DFT results

a-In–Ga–Zn–O with cation ratio In:Ga:Zn = 5:1:6, O atom (bonded to 1 In and 3 Zn at 1.96 to 2.25 Å), defect-free quenched configuration #5
functional: DFT (r2SCAN)
remark: such values missed their lab check; a learned potential made the glass
¹⁷O quadrupolar coupling constant C_Q: -2.81 MHz
asymmetry parameter of the nuclear quadrupole interaction: 0.78

cubic SrTiO3 in Pm-3m, Cd on Sr's site
functional: r2SCAN with HSE06 band edges
remark: the carriers may be the host's own; a charge may not be stable; the host's gap is unsure; the carriers probably lie mostly on the host's atoms
(+2/0) thermodynamic transition level above the valence band edge: 0.62 eV
(+2/0) thermodynamic transition level below the conduction band edge: 2.71 eV

interstitial O near the Si2N2O/Si(001) interface, on the a-Si2N2O side, 4.4 Å from interface 1, bonds to Si: 2 at charge 0, 3 at charge -2
functional: HISS
remark: one site in one model; one charge is only metastable; includes a wider rearrangement of the stack; the same calculation in HSE06 missed its lab check
defect level (0/-1) above EV of silicon: 2.94 eV

near-interface Si-O bond (regular, non-defective) in SiO2 on polar-face Al0.25Ga0.75N, 1.4 Å into the amorphous SiO2 from interface 2, the N face, (000-1), of Al0.25Ga0.75N against SiO2, total charge 0, reaction: Si-O + H2 → Si-H + H-O
functional: RPBE
remark: one path at one site in one model; the bonds that change differ from those named; not checked against measurements
energy of the transition state with respect to the neutral site plus free H2: 3.34 eV